First-principles data

- clean Mo(110) vs. AlN(0001) with 75% of the top-layer Al atoms capped by NH2 and the other 25% by NH3, initial uptake of MoO2Cl2 after the inhibitor pyridine (100 Pa; a full layer wherever it stays), p_precursor = 10 Pa: transition-state theory on rev-vdW-DF2//r2SCAN+rVV10 (no better than guessing on published processes) (remark: this method missed its lab check on sticking probabilities; first steps on ideal surfaces, not a film's selectivity; the limits are for a further step that takes 1 s or no time; this approach missed its lab check on selectivity; uptake on AlN is rough; uptake on Mo(110) is rough) lower limit of log10 r_uptake(Mo(110)) − log10 r_uptake(AlN) at 250 °C 1.6, lower limit of log10 r_uptake(Mo(110)) − log10 r_uptake(AlN) at 400 °C 1.4, lower limit of log10 r_uptake(Mo(110)) − log10 r_uptake(AlN) at 550 °C 1.4, orders of magnitude by which uptake on Mo(110) is faster than on AlN at 250 °C, upper limit 4.7, orders of magnitude by which uptake on Mo(110) is faster than on AlN at 400 °C, upper limit 3.9, orders of magnitude by which uptake on Mo(110) is faster than on AlN at 550 °C, upper limit 3.4